compound	symmetry	case	lab value	theory	remark	result
ZnGaAlSe3Te	#1	-	-	DFT-PBEsol	-	electron effective mass m* 0.15 m_0
francium copper sulfide (FrCu3S2)	#164	-	-	PET-MAD-S 1.6+D3(BJ) (machine-learned potential)	doubtful: it relaxed to a cell whose proportions differ from the given one's by over 8%	Hill shear modulus 6.64 GPa; Hill-averaged Young's modulus 17.49 GPa; second-order elastic constant C11 27.88 GPa; second-order elastic constant C12 7.30 GPa; second-order elastic constant C13 14.54 GPa; second-order elastic constant C33 16.19 GPa
Sr2SnGeP4	I-4	-	-	DFT-r2SCAN	-	volume per atom 26.0 Å^3/atom
Ge2Bi2S5	-	isolated sheet, on the lattice of Ge2Bi2Se5	-	DFT-PBEsol	doubtful: the gap is so narrow that the bands may be inverted	reciprocal of the direction-averaged inverse hole effective mass 0.737 m_0
Hf2Zr6ON	Fm-3m	+1% uniaxial strain along [110]	-	DFT (LDA)	-	DOS within ~0.2 eV of E_F 0.808 states/eV per atom
InLuGe2O7	#12	-	-	revPBE0	-	computed E_g 5.52 eV
Ag2CdGeS3Se	#8	-	-	GW (G₀W₀@HSE06)	-	computed minimum direct band gap 1.631 eV
Cl3F	#36	-	-	r²SCAN+D3(BJ)	-	volume per atom 23.6 Å^3/atom
intermetallic Zr8W	#139	+1% biaxial strain in the (001) plane	-	DFT-r2SCAN	-	unit-cell edge length a 10.95 Å; unit cell dimension c 3.365 Å; volumetric mass density 7.527 g/cm³; mean NN distance 2.974 Å; shortest Zr nearest-neighbour distance 2.886 Å; longest Zr–neighbour distance in the first coordination sphere 3.818 Å
rubidium lithium platinum fluoride (RbLiPtF6)	#149	-	-	SevenNet-0 (machine-learned potential)	-	Hill shear modulus 10.82 GPa; Hill-averaged Young's modulus 28.49 GPa; second-order elastic constant C11 43.68 GPa; second-order elastic constant C12 22.83 GPa; second-order elastic constant C13 16.31 GPa; second-order elastic constant C33 37.58 GPa
ZrPt2S2Se4	#8	-	-	M06-SX	-	computed minimum direct band gap 1.815 eV
KInPo	#11	-	-	DFT-r2SCAN	-	volume per atom 39.2 Å^3/atom
gamma-InSe	-	+2.4% biaxial strain in the (10-10) plane	unstrained InSe (rhombohedral, R3m): smallest direct gap = 1.35 eV	evGW0@r²SCAN	-	computed minimum direct band gap 1.472 eV
intermetallic Ti2Ni2Zn3	#12	on the lattice of Hf2Ni2Zn3	-	vdW-DF-cx	-	DOS within ~0.2 eV of E_F 0.711 states/eV per atom
intermetallic Ca3Zn3Hg	#44	-	-	r²SCAN+SOC	-	DOS within ~0.2 eV of E_F 0.668 states/eV per atom
ordered Zr0.5Ti0.5Se2	#10	-3% biaxial strain in the (001) plane, other dimensions held	-	r²SCAN+D3(BJ)	-	computed E_g 0.00 eV